{"compound": "Si(100)-(2×1), with one Br on each dimer atom", "system": "one impact of a neutral 25 eV Br atom, incident along the normal, aimed at a point 0.1 Å from the highest Si atom, on a line that passes 0.77 Å from Br 2.1 Å above the top and 0.10 Å from Si at the top, slab at 0 K, depths below the host's highest atom, negative above it", "method": "r2SCAN molecular dynamics", "remark": "one trajectory, not a mean", "distance from the projectile to its nearest atom (at 1.2 fs) [Å]": 4.04, "distance from the projectile to its nearest atom (at 9.2 fs) [Å]": 3.42, "distance from the projectile to its nearest atom (at 17.3 fs) [Å]": 2.81, "distance from the projectile to its nearest atom (at 25.4 fs) [Å]": 2.22, "distance from the projectile to its nearest atom (at 34.2 fs) [Å]": 1.72, "distance from the projectile to its nearest atom (at 37.3 fs) [Å]": 1.67}
{"compound": "α-quartz SiO₂(0001) (9.7 geminal silanols per nm²) with 6.3 OH per nm² replaced by F", "system": "one impact of a neutral 50 eV Ar atom, incident along the normal, on a line that passes 0.42 Å from F at the top and 1.70 Å from H 0.1 Å below the top, slab at 0 K, depths below the host's highest atom, negative above it", "method": "r2SCAN molecular dynamics", "remark": "one trajectory, not a mean", "distance from the projectile to its nearest atom (at 0.8 fs) [Å]": 3.25, "distance from the projectile to its nearest atom (at 5 fs) [Å]": 2.60, "distance from the projectile to its nearest atom (at 9.2 fs) [Å]": 1.98, "distance from the projectile to its nearest atom (at 13.5 fs) [Å]": 1.47, "distance from the projectile to its nearest atom (at 16.2 fs) [Å]": 1.37, "distance from the projectile to its nearest atom (at 20.2 fs) [Å]": 1.58}
{"compound": "aminated monoclinic HfO2(001), with 3.8 bridging NH2 and 3.8 bridging OH per nm², after adding 3.8 HF per nm²", "system": "one impact of a neutral 50 eV Ar atom, incident along the normal, on a line that passes 0.12 Å from F 0.3 Å above the top and 1.94 Å from Hf 0.8 Å below the top, slab at 0 K, depths below the host's highest atom, negative above it", "method": "r2SCAN molecular dynamics", "remark": "one trajectory, not a mean", "distance from the projectile to its nearest atom (at 0.8 fs) [Å]": 3.00, "distance from the projectile to its nearest atom (at 5 fs) [Å]": 2.67, "distance from the projectile to its nearest atom (at 9.2 fs) [Å]": 2.26, "distance from the projectile to its nearest atom (at 13.4 fs) [Å]": 1.66, "distance from the projectile to its nearest atom (at 17.8 fs) [Å]": 1.32, "distance from the projectile to its nearest atom (at 18.8 fs) [Å]": 1.33}
{"compound": "pristine tungsten (100) surface", "system": "one impact of a neutral 25 eV He atom, incident along the normal, on a line that passes 1.86 Å from W at the top and 1.91 Å from W at the top, slab at 0 K, depths below the host's highest atom, negative above it", "method": "r2SCAN molecular dynamics", "remark": "one trajectory, not a mean", "distance from the projectile to its nearest atom (at 276.2 fs) [Å]": 1.71}
{"compound": "rearranged form of amorphous Si3N4 with F and NH", "system": "one impact of a neutral 35 eV Ar atom, incident along the normal, on a line that passes 1.77 Å from H 0.7 Å above the top and 1.30 Å from N at the top, slab at 0 K, depths below the host's highest atom, negative above it", "method": "r2SCAN molecular dynamics", "remark": "one trajectory, not a mean; a learned potential made the glass", "distance from the projectile to its nearest atom (at 1 fs) [Å]": 3.04, "distance from the projectile to its nearest atom (at 6 fs) [Å]": 2.54, "distance from the projectile to its nearest atom (at 11 fs) [Å]": 2.15, "distance from the projectile to its nearest atom (at 16.3 fs) [Å]": 1.87, "distance from the projectile to its nearest atom (at 22.1 fs) [Å]": 1.88, "distance from the projectile to its nearest atom (at 29.1 fs) [Å]": 1.66}
{"compound": "monolayer WS₂", "system": "one impact of a neutral 5 eV Cl atom, incident along the normal, aimed at a point 0.1 Å from the highest W atom, on a line that passes 1.77 Å from S at the top and 1.80 Å from S at the top, slab at 0 K, depths below the host's highest atom, negative above it", "method": "r2SCAN molecular dynamics", "remark": "one trajectory, not a mean", "distance from the projectile to its nearest atom (at 95.7 fs) [Å]": 2.52, "distance from the projectile to its nearest atom (at 113.1 fs) [Å]": 2.72, "distance from the projectile to its nearest atom (at 130.5 fs) [Å]": 3.28, "distance from the projectile to its nearest atom (at 148.6 fs) [Å]": 4.00}
{"compound": "initially bare TiN(100), after 5.6 exchanges per nm² of N for O", "system": "one impact of a neutral 25 eV Ar atom, incident along the normal, aimed at a point 0.1 Å from the highest Ti atom, on a line that passes 0.10 Å from Ti 0.2 Å below the top and 1.94 Å from N at the top, slab at 0 K, depths below the host's highest atom, negative above it", "method": "r2SCAN molecular dynamics", "remark": "one trajectory, not a mean", "distance from the projectile to its nearest atom (at 44.9 fs) [Å]": 2.61, "distance from the projectile to its nearest atom (at 63.5 fs) [Å]": 3.11, "distance from the projectile to its nearest atom (at 81.6 fs) [Å]": 3.41, "distance from the projectile to its nearest atom (at 98.6 fs) [Å]": 3.76, "distance from the projectile to its nearest atom (at 114.1 fs) [Å]": 3.99, "distance from the projectile to its nearest atom (at 130.9 fs) [Å]": 4.28}
{"compound": "Mo(110), with half a layer of O in threefold hollows (2×1)", "system": "one impact of a neutral 50 eV Ar atom, incident along the normal, aimed at a point 0.1 Å from the highest atom, which is O, on a line that passes 0.10 Å from O 1.1 Å above the top and 1.65 Å from Mo at the top, slab at 0 K, depths below the host's highest atom, negative above it", "method": "r2SCAN molecular dynamics", "remark": "one trajectory, not a mean", "distance from the projectile to its nearest atom (at 36.9 fs) [Å]": 2.11, "distance from the projectile to its nearest atom (at 70.3 fs) [Å]": 2.70, "distance from the projectile to its nearest atom (at 93.5 fs) [Å]": 2.93, "distance from the projectile to its nearest atom (at 115.3 fs) [Å]": 3.24, "distance from the projectile to its nearest atom (at 138.9 fs) [Å]": 3.62}
{"compound": "free-standing single-layer hexagonal BN", "system": "one impact of a neutral 50 eV Ar atom, incident at 75° from the normal, on a line that passes 1.94 Å from N at the top and 1.56 Å from B at the top, slab at 0 K, depths below the host's highest atom, negative above it", "method": "r2SCAN molecular dynamics", "remark": "one trajectory, not a mean", "distance from the projectile to its nearest atom (at 25.9 fs) [Å]": 2.72, "distance from the projectile to its nearest atom (at 30.1 fs) [Å]": 2.59, "distance from the projectile to its nearest atom (at 51.5 fs) [Å]": 2.18, "distance from the projectile to its nearest atom (at 69.1 fs) [Å]": 2.39, "distance from the projectile to its nearest atom (at 95.5 fs) [Å]": 3.11, "distance from the projectile to its nearest atom (at 117.4 fs) [Å]": 3.88}